Calculated properties

amorphous titanium-oxygen (33.3 at.% Ti and 66.7 at.% O), fluorine in an interstitial position, avg. over sites, EF = 0 at the VBM, F₂ molecule reference | HSE06 (remark: this method failed its lab check; a learned potential made the glass; the carrier often lies away from the defect) | ΔEf (charge state 0): -0.72 eV
amorphous lanthanum-silicon-oxygen (18.2 at.% La, 18.2 at.% Si and 63.6 at.% O), carbon in an interstitial position, site average, EF − EV = 0, C reference: graphite | r²SCAN (remark: the same calculation in HSE06 failed its lab check; a learned potential made the glass) | ΔEf (charge state -2): 10.19 eV | ΔEf (charge state -3): 13.99 eV | ΔEf (charge state -4): 17.23 eV